DFT results

r²SCAN run on Pr-Pd-Pb compound Pr2Pd2Pb in P4/mbm, #127 finished: mean Bader atomic volume of praseodymium = 21.0 Å^3, mean Bader atomic volume of palladium = 24.6 Å^3, mean Bader atomic volume of lead = 32.2 Å^3
r²SCAN run on PdGaSi (palladium gallium silicide) in F-43m, #216 finished: mean Bader atomic volume of palladium = 19.3 Å^3, mean Bader atomic volume of gallium = 14.1 Å^3, mean Bader atomic volume of silicon = 16.3 Å^3